First-principles data

Formula & Functional & Remark & Formation energy with CH$_4$(g) and H$_2$(g) as reference states [eV] \\
\hline
CH adsorbed on Ru(10-15) & RPBE//rev-vdW-DF2 & the same calculation in rev-vdW-DF2 missed its lab check & 0.87 \\